Computed values

- Ru(dmbd)(CO)$_{3}$* to Ru(CO)$_{3}$* + dmbd* on ruthenium(0001), dmbd: 2,3-dimethylbutadiene: harmonic transition-state theory on RPBE//rev-vdW-DF2 (remark: a ligand is bound by another atom than usual; the path may rise further; only an estimate, as no saddle converged) log₁₀(k_−1/s⁻¹), reverse step, per site with θ = 1 for each reacting adsorbate, T = 300 °C -1.5
- reaction Rh(CH2CHCHCH2)(Cp)* → Rh(cyclo[CCHCHCHCH])(CH2CHCHCH2)* + H* on Rh(211): harmonic transition-state theory on optB88-vdW//rev-vdW-DF2 (remark: the same calculation in rev-vdW-DF2 missed its lab check on barriers; an adsorbate's ring lies on the surface, and has nearly left its metal) log₁₀(k_−1/s⁻¹), reverse step, per site with θ = 1 for each reacting adsorbate, T = 300 °C 0.1